calcite-type gallium borate [R-3c], ε_biax = +2.4% in the (0001) plane, all other strains zero | r2SCAN (remark: doubtful) | hole effective mass (harmonic mean over directions) 1.474 m0
hexagonal LaCl3 [P63/m] | r2SCAN (remark: doubtful) | hole effective mass (harmonic mean over directions) 1.695 m0
ferroelectric orthorhombic zirconium dioxide, +1.6% [001] uniaxial strain, lateral dimensions fixed | PBE | hole effective mass (harmonic mean over directions) 1.939 m0 | strain energy per atom 3.009 meV per atom | uniaxial normal stress (compression negative) 5.660 GPa
ordered Ga0.5Al0.5BN2 [Cm], ε_biax = -3% in the (100) plane, all other strains zero | PBEsol | hole effective mass (harmonic mean over directions) 0.756 m0 | strain energy per atom 33.18 meV per atom | average in-plane stress (σxx + σyy)/2 (tensile > 0) -22.48 GPa
GeO2 [I-4m2] | PBEsol+D3(BJ) | hole effective mass (harmonic mean over directions) 4.410 m0
trilithium arsenate [Pmn21], under uniaxial strain of +2.4% in the [001] direction | optB88-vdW | hole effective mass (harmonic mean over directions) 2.986 m0
ILuPTl [R3m] | PBEsol | hole effective mass (harmonic mean over directions) 0.455 m0
ordered Mg0.5Zn0.5SiO3 [C2/c] | PBEsol | hole effective mass (harmonic mean over directions) 4.898 m0
HfPtS4 [P2/m] | vdW-DF-C09 | hole effective mass (harmonic mean over directions) 0.523 m0
zincblende zinc(II) selenide [F-43m], biaxial ε∥ = +1.2%, (001) plane | WC | hole effective mass (harmonic mean over directions) 0.232 m0 | strain energy per atom 1.327 meV per atom | average in-plane stress (σxx + σyy)/2 (tensile > 0) 0.759 GPa [experimental value: unstrained ZnSe (zincblende, F-43m): hole mass = 0.6 m_e]
Mg3Zn3SSe5 [Cm], +0.75% biaxial strain in the (001) plane | LDA | hole effective mass (harmonic mean over directions) 0.351 m0 | strain energy per atom 0.875 meV per atom | average in-plane stress (σxx + σyy)/2 (tensile > 0) 0.788 GPa
O8Si3Ti [P-4m2], +2% [001] uniaxial strain, lateral dimensions fixed | PBEsol+D3(BJ)-ATM (remark: doubtful) | hole effective mass (harmonic mean over directions) 1.545 m0
tetragonal PTO [P4mm] | r2SCAN | hole effective mass (harmonic mean over directions) 0.541 m0
ordered Hg0.5Mg0.5S [P3m1] | revPBE | hole effective mass (harmonic mean over directions) 0.356 m0
β-NaFeO2-type magnesium silicon nitride, biaxial ε∥ = -0.8%, (001) plane | PBE | hole effective mass (harmonic mean over directions) 1.458 m0 | strain energy per atom 1.809 meV per atom | average in-plane stress (σxx + σyy)/2 (tensile > 0) -3.248 GPa
O5TaV [P21/m] | PBE+D3(BJ) (remark: doubtful) | hole effective mass (harmonic mean over directions) 2.624 m0